Computed values

With DFT (PBEsol), we obtain for a (100)-oriented film of ordered Zr0.5Ti0.5Si (around 10 Å in thickness, indices relative to the ordered structure's axes, outermost Zr exchanged for Hf) a DOS within ~0.2 eV of EF of 0.569 states/eV per atom.
Calculations on a (110) film of PdHg (about 11 Å thick, with In for the outermost Hg) with WC (remark: doubtful) yield a DOS within ~0.2 eV of EF of 0.367 states/eV per atom.
With optB88-vdW, we obtain for SnSi2CGe2 (space group Imm2) a DOS within ~0.2 eV of EF of 0.225 states/eV per atom.
Calculations on the (11-20) surface of NbHfC2 (space group P-6m2) (d_slab = 4.8 Å) with DFT (r2SCAN) yield a DOS within ~0.2 eV of EF of 0.668 states/eV per atom.
Calculations on PdPtGe2 (space group Pmn2_1) with DFT-LDA yield a DOS within ~0.2 eV of EF of 0.256 states/eV per atom.
Calculations on the (111) surface of iron (Fe) (space group Fm-3m) (d_slab = 9.8 Å) with DFT (PBE) (remark: doubtful) yield a DOS within ~0.2 eV of EF of 1.792 states/eV per atom.
Calculations on the (10-10) surface of MoCrN2 (space group P6_3/mmc) (d_slab = 4.8 Å) with DFT (PBE) (remark: doubtful) yield a DOS within ~0.2 eV of EF of 0.624 states/eV per atom.
With r²SCAN+D3(BJ), we obtain for the (001) surface of tetragonal lanthanum dicarbide (space group I4/mmm) (d_slab = 13.1 Å) a DOS within ~0.2 eV of EF of 0.316 states/eV per atom.
Calculations on the (001) surface of Ag2Mg (space group Cmcm) (d_slab = 11.9 Å) with DFT (r2SCAN) yield a DOS within ~0.2 eV of EF of 0.326 states/eV per atom.
With DFT (PBE), we obtain for the (100) surface of Cu2Pd5 (space group C2/m) (d_slab = 16.4 Å) a DOS within ~0.2 eV of EF of 1.290 states/eV per atom.
With DFT-LDA, we obtain for the (110) surface of Zn2CuAg (space group P4/mmm) (d_slab = 8.5 Å) (remark: doubtful) a DOS within ~0.2 eV of EF of 0.332 states/eV per atom.
With PBE+SOC, we obtain for beta-zirconium monosilicide a DOS within ~0.2 eV of EF of 0.271 states/eV per atom and an avg. Fermi velocity vF of 4.699 10⁵ m/s.
Calculations on Al3Cu (space group C2/m) with DFT (PBE) yield a DOS within ~0.2 eV of EF of 0.345 states/eV per atom and an avg. Fermi velocity vF of 11.14 10⁵ m/s.
With DFT (PBE), we obtain for a (10-10)-oriented film of ruthenium (Ru) (around 9 Å in thickness) a DOS within ~0.2 eV of EF of 1.249 states/eV per atom.
With DFT-LDA, we obtain for the (111) surface of fluorite-type cobalt disilicide (space group Fm-3m) (d_slab = 6.2 Å) a DOS within ~0.2 eV of EF of 0.548 states/eV per atom.
Calculations on the (110) surface of Co2BeSi (space group Fm-3m) (d_slab = 9.4 Å) with DFT-LDA yield a DOS within ~0.2 eV of EF of 0.547 states/eV per atom.
Calculations on the (111) surface of L12 FeNi3 (space group Pm-3m) (d_slab = 8.2 Å) with DFT-LDA (remark: doubtful) yield a DOS within ~0.2 eV of EF of 0.933 states/eV per atom and a spin polarisation of the electronic states near the Fermi level of -66.22 %.
With DFT (PBEsol), we obtain for FeB-type TiSi (space group Pnma) a DOS within ~0.2 eV of EF of 0.296 states/eV per atom.
Calculations on Cu2NiSn (space group Cmcm) with DFT (r2SCAN) yield a DOS within ~0.2 eV of EF of 0.441 states/eV per atom.
With DFT (r2SCAN), we obtain for the (010) surface of Nb4CN (space group P21/m) (6.2 Å film) a DOS within ~0.2 eV of EF of 0.777 states/eV per atom.
Calculations on an atomically thin sheet of HgPBr (space group Cm) (5-layer slab) with PBE+D3(BJ) yield a DOS within ~0.2 eV of EF of 0.130 states/eV per atom.
Calculations on an atomically thin sheet of Al2InP3 (space group P3m1) (thickness 1 layer) with rVV10 (remark: doubtful) yield a DOS within ~0.2 eV of EF of 0.351 states/eV per atom.
With LDA (VWN), we obtain for the (001) surface of B1 indium nitride (d_slab = 11.8 Å) (remark: doubtful) a DOS within ~0.2 eV of EF of 0.111 states/eV per atom.
With DFT (r2SCAN), we obtain for the (100) surface of tetragonal zirconium trialuminide (d_slab = 6.0 Å) a DOS within ~0.2 eV of EF of 0.644 states/eV per atom.